Formula & Space group & Case & Method & Remark & Result \\
\hline
amorphous In-Ga-Zn-O (In:Ga:Zn = 10:1:1) & - & O vacancy holding one H (charge 0; as H on metal; the missing O was bonded to 4 In; nearest metals In at 1.9 Å, In at 2.3 Å, Zn at 2.6 Å, In at 2.8 Å and In at 2.9 Å) & LAK on r2SCAN geometries & not checked against measurements; a learned potential made the glass; it may ionize in a larger cell; this form is never the stable one in HSE06 & root-mean-square width of the entire electron spin resonance spectrum arising from indium, gallium and hydrogen hyperfine interactions 326.2 mT; root-mean-square width of the entire electron spin resonance spectrum arising from indium, gallium and hydrogen hyperfine interactions (neglecting the nucleus that broadens it most) 140.0 mT; fractional spin participation ratio in a supercell of approximately 180 atoms 0.046 \\
the gas-phase dissociation TiCl4(SMe2)⁺ (in loosely held pieces) → TiCl3(SMe2)⁺ + Cl & - & - & ωB97M-V//ωB97X-D3(BJ) & not checked against measurements & ΔE_diss(0 K) 1.75 eV \\
N adlayer on the Si-terminated NiSi2(111) surface & - & in-plane cell area 1.15 nm² & r2SCAN+rVV10//rev-vdW-DF2 & not checked against measurements; the surface itself rearranges; lies above a mixture of thinner and denser layers in rev-vdW-DF2; may be far too high, as forms that rebuild the surface were set aside & E_f per adsorbate at 3.5 nm⁻² (average, referenced to N2(g)) 0.18 eV; E_f per adsorbate at 7.8 nm⁻² (average, referenced to N2(g)) -0.16 eV \\
RuAl (110) surface, bare before adsorption, with 16.0 × 10¹⁴ Br atoms/cm² adsorbed & - & reaction 1/2 Br2(g) → Br(surface), surface area of 1.00 nm² per cell & r2SCAN+rVV10 & this method missed its lab check; a rebuilt layer, which a real surface needn't reach; r2SCAN+rVV10's magnetism here may be an artefact & ΔE_r averaged over coverage from 0 to this value -1.50 eV; ΔE_r averaged over the coverage interval starting at 12.0 nm⁻² and ending at this coverage -0.56 eV \\
amorphous InGaZnO4 generated with a cooling rate of 3 K/ps & - & O atom (neighbours Ga at 1.81 Å (which has 3 O), Zn at 1.96 Å (4 O), In at 2.19 Å (6 O); 3.05 Å from the defect) at an O vacancy (charge +1; the missing O was bonded to 2 Ga and 1 Zn; nearest metals Ga at 1.8 Å, Zn at 2.0 Å, Ga at 2.6 Å, Ga at 3.0 Å and Zn at 3.5 Å) & r²SCAN & a learned potential made the glass; this form is never the stable one in HSE06 & site-projected s spin magnetisation (PAW sphere) 0.006 electrons; atomic p spin population (PAW sphere) 0.067 electrons \\
interstitial H atom close to the interface between SiO2 and Si(001) (model no. 3) & - & site in a-SiO2 at 0.5 Å from interface no. 1, coordinated by 1 Si in the +1 state and by 1 Si in the -1 state & HISS & one site in one model; one charge is only metastable; the same calculation in HSE06 missed its lab check & energy of the +1/-1 charge transition level above the valence-band maximum of silicon 1.57 eV \\
hydrogen interstitial defect in a-Ga-Zn-O, Ga/Zn = 2/1 & - & N = 168 atoms, sample 8, E_F − E_CBM = 0, with respect to ½H2 & HISS & a learned potential made the glass; not checked against measurements & lowest defect formation energy over all sites, charge state +1 0.09 eV; minimum formation energy across sites in the -1 charge state, excluding non-hydride configurations at -1 -0.26 eV \\
dehydrated a-SiO2 (strained, exposed Si sites, 1.4 free OH nm⁻²) & - & F atom (bonded to B; one of 3 alike) of intact adsorbed BF3, adsorbate coverage of 0.69 per nm² & PBEsol ΔSCF on r2SCAN+rVV10 geometries & its lab check passed, but had no case like this; one small patch, and a learned potential made the glass; the surface is metastable, as it has a lower form; at best metastable, as a reacted form is lower & binding energy E_b of the fluorine 1s level with respect to the vacuum level of the surface without adsorbates (calibrated to one measured line) 691.28 eV \\
electron-attachment-induced SiH3 loss from gas-phase CH2(SiH3)2 giving CH2SiH3⁻ & - & parent molecule: 1,3-disilapropane & r2SCAN-D4//ωB97X-D3(BJ) & not checked against measurements & minimum energy thermochemically required for the reaction at 0 K 2.55 eV \\
clean (010) face of orthorhombic NiSi (Pnma, shortest axis b) & - & S atom (in OS; bonded to O, and to Si and Ni of the surface) of reacted SOCl2 (split into OS (on Ni and Si) and 2 × Cl (on Si)), adsorbate coverage of 0.89 per nm² & r2SCAN ΔSCF on r2SCAN+rVV10 geometries & not checked against measurements; the thin slab distorts; the surface is metastable, as it has a lower form; other products may be lower & work-function-corrected S 2p3/2 binding-energy shift (φ of the adsorbate-free surface added) relative to S coordinated by O and 2 Cl in the free SOCl2 molecule -6.90 eV; initial-state part of the S 2p3/2 shift (relative to S bonded to O and 2 Cl in gaseous SOCl2, after adding the adsorbate-free surface's work function) -3.21 eV; final-state (screening) part of the S 2p3/2 shift (relative to S bonded to O and 2 Cl in gaseous SOCl2, after adding the adsorbate-free surface's work function) -3.69 eV \\
one added water molecule (whole or as two hydroxyls) in amorphous In-Ga-Zn oxide (In:Ga:Zn = 1:3:6) & - & at a site beside a void where it rests at charge 0 as two hydroxyls, with O bonded to Ga at 1.93 Å, Zn at 2.18 Å, In at 2.28 Å, and O bonded to Zn at 2.00 Å, Zn at 2.08 Å, Ga at 2.12 Å & HSE06 (relaxed in HSE06) & a learned potential made the glass; not checked against measurements, and a related check on crystals missed; one site in one model & energy of the hydroxyl pair with respect to the undissociated molecule -0.29 eV \\
pair of neutral Lu and Hf atoms in vacuum & - & lowest-energy electronic solution found, head-on encounter, energy as E_CM & scalar-relativistic r2SCAN & not checked against measurements & closest-approach distance at 300 eV 0.967 Å; closest-approach distance at 1000 eV 0.746 Å; closest-approach distance at 3000 eV 0.569 Å \\
the reaction SiCl2I2* → SiClI2* + Cl* on Si-terminated tetragonal MoSi2(112) & - & - & harmonic transition-state theory on r2SCAN+rVV10//rev-vdW-DF2 & the same calculation in rev-vdW-DF2 missed its lab check on barriers; the path may rise further; the barrier may be far too high, as the path may not begin at the reactant's lowest pose; only an estimate, as no saddle converged & 300 °C reverse rate constant per site at unit coverages, log10(k/s⁻¹) -3.7; log10 of the reactive sticking coefficient at 300 °C -1.1 \\
Si & - & defect pair of an interstitial oxygen atom and antimony at a substitutional site, in the q = +1 charge state & r²SCAN & such values missed their lab check; one k-point can split like atoms by about 0.3 eV; the frozen core may make Si's shifts 10 to 20% too large & initial-state Si 2p core-level shift ΔE_B with respect to the perfect crystal for the atom at 1.4 Å from the defect centre 0.91 eV; initial-state Si 2p core-level shift ΔE_B with respect to the perfect crystal for the atom at 2.8 Å from the defect centre 0.56 eV; mean Si 2p BE shift vs. defect-free bulk in the initial-state approximation (2 atoms 3.2 Å from the defect centre, lower-valued of 2 groups at this distance) 0.14 eV; Si 2p BE(defective) − BE(pristine), initial state only, 2-atom mean for the higher-valued of 2 kinds of site at 3.2 Å from the defect centre 0.68 eV; initial-state Si 2p core-level binding-energy shift relative to the perfect crystal, averaged over 2 atoms 3.7 Å from the defect center 0.09 eV; silicon 2p initial-state core-level shift (CLS) in binding energy with respect to the pristine crystal, for the one atom with the lower value among 2 inequivalent types 3.8 Å from the center of the defect 0.35 eV \\
one Ca adatom on free-standing monolayer h-BN with a four-atom hole (one N and its three neighbours) whose 6 rim atoms are replaced by O & - & - & rev-vdW-DF2 on r2SCAN+rVV10 geometries & the same calculation in r2SCAN+rVV10 missed its lab check & adsorption energy at the most stable site, relative to the isolated atom (positive = bound) 1.42 eV; relative energy of the deepest site (zero: adatom on pristine sheet) -1.22 eV \\
unimolecular decomposition SbOCl2⁻ → Cl⁻ + SbOCl in vacuum & - & - & ωB97M-V//ωB97X-D3(BJ) & not checked against measurements & ΔE_diss(0 K) 2.26 eV \\
amorphous In-Ga-Zn-O (In:Ga:Zn = 2:1:1) & - & Zn atom (neighbours O at 1.95, 2.03 and 2.05 Å; H at 1.65 Å; nearest metal Zn at 2.97 Å; 1.65 Å from the defect) at an O vacancy holding one H (charge +1; as H on metal; the missing O was bonded to 1 In, 1 Ga and 1 Zn; nearest metals Zn at 1.7 Å, In at 2.1 Å, Ga at 2.5 Å, Ga at 3.0 Å and Zn at 3.6 Å) & r²SCAN & such values missed their lab check; a learned potential made the glass; includes a lasting rearrangement of the glass & QCC C_Q for Zn-67 19.8 MHz; EFG tensor asymmetry 0.26 \\
rutile TiO2 with 4 O replaced by F and 1 titanium vacancy in a supercell of 16 formula units & - & stress-free P1 cell, most stable atomic arrangement found, axes from the ideal rutile unit cell (a ≤ b) & r2SCAN+rVV10 & not checked against measurements; the cell is polar, so this may be a frozen ferroelectric's response; undoped rutile TiO2 comes out much too soft; includes local shifts around the defects & ionic contribution to the polarization based on formal charges 7.6 μC cm⁻² \\
dissociative electron attachment to gas-phase ZnClI yielding ZnCl⁻ + I & - & - & CCSD(T)//ωB97X-D3(BJ) & not checked against measurements & minimum energy thermochemically required for the reaction at 0 K 1.14 eV \\
β-Si3N4 (0001) with surface densities of 6.0 nm⁻² for NH2 and 6.0 nm⁻² for NH & - & Cl atom (in Cl2HSi; bonded to Si; one of 2 alike) of the adsorbed product of the step N-H* + SiHCl3 → N-SiHCl2* + HCl, adsorbate coverage of 0.67 per nm² & PBEsol ΔSCF on r2SCAN+rVV10 geometries & its lab check passed, but had no case like this; the product may have lower forms & binding energy E_b of the chlorine 2p3/2 level with respect to the vacuum level of the surface without adsorbates (calibrated to one measured line) 204.19 eV \\
Co1 Si2 & Fm-3m, No. 225 & isolated 0.82 nm thick (111) slab, 8-layer slab, Si-terminated on both sides, outermost Si–Si interlayer spacing 1.53 Å before relaxation & r²SCAN & this method missed its lab check on elements' work functions & workfunction ϕ 5.82 eV \\
Al5 Mo1 & R-3c, No. 167 & molybdenum atoms randomly occupying aluminum lattice sites, 6.2 defects per 100 lattice sites, i.e. 8% of the Al sublattice & PBEsol & - & typical nearest-neighbor distance d(Mo–Mo) 2.85 Å; typical shortest Mo–Al distance for each Mo atom 2.67 Å; typical nearest-neighbor distance d(Al–Al) 2.69 Å \\
a free-standing (100) film of 8 cation layers cut from tetragonal (P42/nmc) ZrO2 & - & indexed on a 3.6 × 3.6 × 5.2 Å cell, with 3 H2O taken up on each face per 37 Å² cell & PBEsol on r2SCAN+rVV10 geometries & the same calculation in r2SCAN+rVV10 missed its lab check; rough, as the bare film leaves this phase & mean H2O uptake energy per molecule, relative to the adsorbate-free film (negative if downhill) -1.132 eV \\
clean TiN(100) surface & - & surface Ti atom (bonded to 5 N, and to O of the adsorbate; 0.1 Å below the adsorbate-free surface's top heavy atom) beside intact adsorbed HCOOH, adsorbate coverage of 0.86 per nm² & PBEsol ΔSCF on r2SCAN+rVV10 geometries & its lab check passed, but had no case like this; its calibration, in a metal, may not carry over; at best metastable, as a reacted form is lower & BE(Ti 2p3/2) relative to the Fermi edge with single-line experimental calibration 454.91 eV \\
gas-phase oxidative addition Ru(tmm)(CO)2 + SiH2Cl2 → Ru(SiH2Cl)(tmm)Cl(CO)2 & - & tmm: trimethylenemethane & transition-state theory with Eckart tunneling on ωB97M-V//ωB97X-D3(BJ) & this method missed its lab check on rates; overstated, as the saddle lies below the reactants; may be far slower at low pressure; the pair may be trapped as a complex & log10 of the reaction efficiency k/k_coll at 100 °C in the high-pressure limit -4.2; log10 of the reaction efficiency k/k_coll at 200 °C in the high-pressure limit -4.7; log10 of the reaction efficiency k/k_coll at 300 °C in the high-pressure limit -5.0; log10 of the reaction efficiency k/k_coll at 400 °C in the high-pressure limit -5.2 \\
otherwise clean Si(001)-(2×1) surface & - & reaction CH3* + H* → CH4(g) (recombinative desorption) at neighbouring atoms of two dimers in one row (Si-CH3 and Ge-H), A = 2.36 nm² per surface cell & rev-vdW-DF2//r2SCAN+rVV10 & r2SCAN+rVV10 missed its lab check on barriers & activation energy barrier (E_a) 2.18 eV; reverse barrier from the adsorbed products 1.50 eV \\
wurtzite GaN & P63mc & Nb on Ga's site, net spin 1 μB at charge +1 and 2 μB at charge 0 & HSE06 & such values missed their lab check & lattice relaxation energy in charge state +1, starting from the relaxed structure of charge state 0 0.64 eV; Huang–Rhys factor for lattice relaxation after the charge-state change 0 → +1, evaluated in charge state +1 12; effective vibrational energy ħΩ of the charge +1 state along the +1/0 configuration coordinate 49 meV; lattice relaxation energy in charge state 0, starting from the relaxed structure of charge state +1 0.61 eV; Huang–Rhys factor for lattice relaxation after the charge-state change +1 → 0, evaluated in charge state 0 12; effective vibrational energy ħΩ of the charge 0 state along the +1/0 configuration coordinate 46 meV \\
rock-salt AlN co-doped with 25 at.% Zn and 25 at.% Hf (cation basis) & - & cell and ions relaxed to zero stress, single Al24Zn12Hf12N48 SQS cell & PBEsol & the same calculation in HSE06 missed its lab check & computed E_gap (counting any defect levels) 1.5 eV \\
bare Cu(111) & - & dicarbonyl(cyclopentadienyl)(ethyl)ruthenium adsorbed, 0.88 nm² cell & RPBE//r2SCAN+rVV10 & not checked against measurements & energy of molecular adsorption, with negative values meaning bound 0.47 eV \\
wurtzite ZnO alloyed with Mg at 4.17% of the cation sites & - & cell and ions relaxed to zero stress, single Zn46Mg2O48 SQS cell & PBEsol & the same calculation in r2SCAN+rVV10 missed its lab check & in-plane optical dielectric constant (perpendicular to c) 5.06; out-of-plane optical dielectric constant (parallel to c) 5.12 \\
N_O defect in a-In-Ga-Zn-O with a cation ratio of In:Ga:Zn = 3:1:2 & - & Fermi level at E_c, reference states 1/2 N2 and 1/2 O2, first shell of the O site before defect formation: Ga 1.88 Å, Zn 1.98 Å, In 2.11 Å, In 2.27 Å & DD-PBE0 & a learned potential made the glass; not checked against measurements, and a related check on crystals missed; a single hole may be bound too weakly; one site in one model; may include the glass's own relaxation; a lower form of another sort isn't counted & E_f (q = 0) 4.87 eV \\
gas-phase reaction Sn(OMe)2 → SnH(OMe) + HCHO & - & - & PBE0-D3(BJ) & not checked against measurements & ΔrH(298 K) 179.7 kJ/mol; reaction entropy ΔS_r (298 K, 1 bar) 146 J/(mol K) \\